{"formula": "Ba1 F5 Tl1", "sg": "R-3", "xc": "a learned potential, on a structure that the potential relaxed and DFT didn't", "volume after relaxation with a machine-learning interatomic potential instead of DFT [Å3/atom]": 15.41, "E_f (MLIP energy and geometry, not DFT-relaxed) [eV per atom]": -2.892, "ΔE_MLIP vs. competing phases (MLIP-relaxed, not DFT-relaxed) [meV per atom]": 39}
{"formula": "Ir1 Sc1 Sr1", "sg": "P4/nmm", "xc": "r2SCAN", "B_0 [GPa]": 53}
{"formula": "Fe1 Ni19 O20", "sg": "C2/c", "case": "gap: HSE06, wavelength: 589, thickness: 500", "xc": "an independent-particle absorption spectrum (r²SCAN+U, shifted to HSE06's gap)", "theoretical offset of the absorption edge above E_g [eV]": 1.46, "refractive index at a wavelength of 589 nm": 2.33, "birefringence (λ = 589 nm)": 0.003}
{"formula": "Ag3 Sb1", "sg": "Pmmn", "case": "(001) surface plane, slab: large", "xc": "the study of adsorption in BEEF-vdW (on RPBE's structures)", "BEEF-vdW error estimate for E_ads(S) [eV]": 0.18}
{"formula": "CsK2Ag2H4I4F5", "sg": "P-42m", "case": "(100) surface", "xc": "r2SCAN", "surface energy γ [J m⁻²]": 0.16}
{"formula": "La4AlN3", "sg": "P4/nmm", "xc": "r2SCAN", "modulus of rigidity [GPa]": 43, "tensile modulus [GPa]": 108}
{"formula": "La3 O24 Th1 W6", "sg": "P1", "xc": "HSE06", "formation enthalpy [eV per atom]": -2.68}
{"formula": "Au1 C3 Nb4", "sg": "P63/mmc", "xc": "r2SCAN", "mass per unit volume [g cm⁻³]": 9.56, "E_hull (compound itself excluded from the hull) [meV per atom]": 35, "atomisation energy per atom [eV per atom]": 7.07, "Fermi-level density of states [per eV per atom]": 0.48}
{"formula": "Br4 Ru1 Sc3", "sg": "P21/m", "case": "(100) surface plane", "xc": "r²SCAN+rVV10", "surface energy γ [J m⁻²]": 0.11}
{"formula": "Pb1 Pt2 Sm3 Y2", "sg": "Cmcm", "xc": "r2SCAN", "formation enthalpy [eV per atom]": -0.87}
{"formula": "Ba2 O6 Re1 Tl1", "sg": "C2/m", "xc": "r2SCAN", "B_0 [GPa]": 77}
{"formula": "Ca3 Cs1 Ge4", "sg": "Pmmn", "xc": "r2SCAN", "formation enthalpy [eV per atom]": -0.60}